First-principles data

When triclinic C16H4Cl4N4 (#2) is calculated with LDA (remark: doubtful: it includes the strain energy of another functional's geometry), the enthalpy of formation is 0.1 eV per atom.
When CrMnGe (P63/mmc) is calculated with PBEsol+DMFT, the maximum PM-phase persistent d-shell moment is 1.068 μB, the max. d-shell μ_inst is 2.224 μB and the quasiparticle mass renormalisation is 2.112.
We ran HSE06 on tetragonal CoN2Ti2 (#139) (remark: doubtful) and found that its largest atomic spin magnetic moment is 1.123 μB.
When monoclinic ordered CuSbSe0.75S0.25Te (#6) (-3% biaxial strain parallel to (001)) is calculated with r²SCAN+D3(BJ), the reciprocal of the direction-averaged inverse hole effective mass is 0.400 mₑ, the E_strained − E_unstrained is 16.39 meV per atom and the average in-plane normal stress (+ tensile, − compressive) is -3.553 GPa.
When trigonal CsI6MnSc (#149) ((0001) biaxial strain, ε_∥ = +3%, ε_⊥ = 0) is calculated with HSE06, the theoretical band gap is 3.2 eV.
We ran HSE06 on N-Nb2O5 (-2.4% biaxial strain parallel to (001)) and found that its lattice constant a is 27.97 Å, its cell length b is 3.694 Å, its lattice parameter c is 17.66 Å, its mass per unit volume is 4.683 g cm⁻³, its mean nearest-neighbour distance is 1.833 Å and its smallest first-neighbour distance of oxygen is 1.732 Å. In experiments on unstrained Nb2O5 (phase not stated), the density is 4.6 g/cm³ (given as specific gravity).
When Ta8In (I4/mmm) is calculated with PET-OMat-S (machine-learned potential) (remark: doubtful: the cell is unstable against strain in DFT), the C44 is 85.48 GPa, the Poisson's ratio from the Hill-averaged bulk and shear moduli is 0.349, the longitudinal sound velocity v_l (polycrystalline) is 3.972 km s⁻¹, the transverse sound velocity v_t of the polycrystalline aggregate is 1.912 km s⁻¹ and the elastic Debye temperature θ_D is 241.1 K.
When MgPb4S3Se2 (I4/mmm) is calculated with HSE06, the enthalpy of formation is -0.7 eV per atom.